First-principles data

Compound	Space group	System	Theory	Remark	Mean electron mass [m_e]	experiment
Na2ZnSnTe4	I-4	-	r²SCAN	doubtful	1.05	-
monoclinic C5H12N2S	P21/c, monoclinic	at a pressure of 2 GPa	rVV10	doubtful: the cell isn't fully relaxed	3.63	-
orthorhombic Fr3NaBrCl3	Amm2, orthorhombic	-	mBEEF	-	0.42	-
MgNbFeAl	F-43m	on the lattice of MgNbRuAl	PBEsol	-	0.38	-
tetragonal Ga3BP4	I-42m, tetragonal	-	PBEsol+D3(BJ)	-	0.32	-
monoclinic BaSCl	C2/m, monoclinic	-	r²SCAN	-	0.90	-
monoclinic KNaCdSnS4	C2, monoclinic	-	PBEsol	-	0.28	-
wurtzite CdSe	P63mc, hexagonal	strained +2.25% in shear between [11-20] and [0001]	PBEsol+D3(BJ)	-	0.07	unstrained CdSe (P63mc): electron mass 0.13 m_e (mean value)